Computed values

cubic magnesium lanthanum oxide (MgLa<sub>3</sub>O) (space group Pm-3m, #221) by DFT (PBEsol) -> bulk resistivity at room temperature 20.6 uOhm cm
rhombohedral tantalum titanium nitride (TaTi<sub>2</sub>N<sub>3</sub>) (space group R32, #155) by DFT (PBEsol) -> bulk resistivity at room temperature 28.9 uOhm cm
hexagonal Hf<sub>2</sub>Ta<sub>2</sub>Al<sub>3</sub> intermetallic (space group P6/mmm, #191) by r2SCAN meta-GGA (remark: doubtful: two programs disagree under PBEsol) -> bulk resistivity at room temperature 40.5 uOhm cm
HfZnNiAl (space group F-43m) by r2SCAN meta-GGA (remark: doubtful: two programs disagree under PBEsol) -> bulk resistivity at room temperature 26.9 uOhm cm